Task: estimate the BEEF-vdW result for the rhombohedral Ni2Fe2Mn(0001) surface (R-3m, rhombohedral) (slab thickness = 12.0 Å).
Answer: work function 4.77 eV

Q: What does HSE06 give for the neutral V(Co) defect in cubic Co4IrNb (F-43m, cubic) (pure-element reservoirs, 24-atom supercell) (remark: doubtful: it includes the strain energy of another functional's geometry)?
A: The formation energy is 0.25 eV.

Q: What does WC give for a neutral Sb vacancy (next to 5 La and 1 Y) in La3YSb4 (Cmmm) (32-atom cell)?
A: The density of states within about 0.4 eV of the Fermi level is 0.316 states/eV per atom.

Task: estimate the PBEsol+D4 result for the cubic NpS(001) surface (Fm-3m, cubic) (slab thickness = 5.4 Å).
Answer: work function 3.09 eV

Q: What does TASK give for the In(Mo) defect (site 3 of 3) in a sheet of ReMo3TaS10 (on 1 of 6 sublattice sites) (remark: doubtful)?
A: The net spin moment of the cell is 0.333 μB and the largest spin moment on one atom is 0.253 μB.

Task: estimate the HSE06 result for rhombohedral Cd6MgSe6Te (R3m, rhombohedral).
Answer: calculated widest gap near the Fermi level 1.413 eV and calculated gap between filled and empty levels 1.413 eV

Task: estimate the HSE06+D3(BJ) result for monoclinic NbHf2Te6 (C2/m, monoclinic).
Answer: formation energy -0.77 eV per atom

Task: estimate the WC result for the neutral V(H) defect in monoclinic Na2HOBr (P21/m, monoclinic) (cell size N_atoms = 30).
Answer: net spin moment of the cell 1 μB and largest spin moment on one atom 0.914 μB

Task: estimate the optPBE-vdW result for Ga3Al4P6As (R3m).
Answer: calculated widest gap near the Fermi level 1.263 eV and calculated gap between filled and empty levels 1.263 eV

Q: What does r2SCAN give for Ga3Al3P4As2 (Pm)?
A: The calculated widest gap near the Fermi level is 1.756 eV and the calculated gap between filled and empty levels is 1.756 eV.

Task: estimate the SevenNet-0 (machine-learned potential) result for Sb substituting for Si in Co7Si (Fm-3m) (1 in 4).
Answer: substitution energy 1.66 eV

Q: What does vdW-DF2 give for the rhombohedral Sc2MgSe(11-20) surface (R-3m, rhombohedral) (slab thickness = 3.6 Å)?
A: The work function is 3.74 eV.